DFT results

At the r2SCAN level, Na₅HCl₄ (I4/mmm, no. 139) shows an energy of formation of -1.71 eV/atom.

According to HISS, HfTi2Se (Cmcm) has a density of states within about 0.2 eV of the Fermi level of 0.333 states/eV per atom.

According to r2SCAN, a neutral vacant Zr site (Vac(Zr)) (13-fold site) in Zr₆RhAs₂ (P31m, no. 157) (27 atoms/cell) has a mean outward shift of the defect site's first shell of neighbours of -0.008 Å and a largest shift of a host atom of 0.207 Å.

At the PET-OMat-S (machine-learned potential) level, Hf substituting for Nb in Ba3SrNb2O9 (P-3m1) (1 in 4) shows a substitution energy of -0.39 eV.

At the OFR2 level, L12 VPd₃ (remark: doubtful: it includes the strain energy of another functional's geometry) shows an energy of formation of -0.24 eV/atom.

According to PBEsol, a Mn-for-Ni substitution (Mn(Ni)) in LaPdNi₃B (P6/mmm, no. 191) (1/18 substitution) has a density of states within about 0.4 eV of the Fermi level of 0.494 states/eV per atom, a spin polarisation near the Fermi level of -11.31 %, a net spin moment of the cell of 2.156 μB and a largest spin moment on one atom of 2.207 μB.

According to PBEsol, a (001)-oriented FeZn₂ surface (Cmcm, no. 63) (d_slab = 12.6 Å) has a net moment of 0.75 μB/atom.

According to TPSSh, CsLiCl₂ (P4/nmm, no. 129) has a calculated widest gap near the Fermi level of 6.404 eV and a calculated gap between filled and empty levels of 6.404 eV.